DFT results

According to harmonic transition-state theory on optB88-vdW//rev-vdW-DF2, dissociation of adsorbed SiH4 into SiH3* and H* on Si-terminated NbSi2(10-12) bearing 7.8 CH3O per nm² (surface cell area 1.53 nm²) (remark: the same calculation in rev-vdW-DF2 missed its lab check on clean surfaces' barriers; the surface itself rearranges; the layer rearranges into a higher form than its reference, and a lower one may exist; no saddle was found on the path) has a base-10 logarithm of the per-site reverse rate constant in s⁻¹ at 300 °C and unit coverages of 9.5 and a log10 of the probability of reaction per impinging gas molecule at 300 °C, provided the layer does not block it of -8.1.
According to r2SCAN+rVV10//rev-vdW-DF2, atomic H adsorbed on Al-terminated θ-CuAl2(001) precovered with 19.2 H per nm² (surface cell area 1.46 nm²) (remark: the same calculation in rev-vdW-DF2 missed its lab check on clean surfaces) has a formation energy relative to H2(g) of -0.11 eV and an adsorption energy relative to that on the clean surface (positive = destabilized) of -0.04 eV.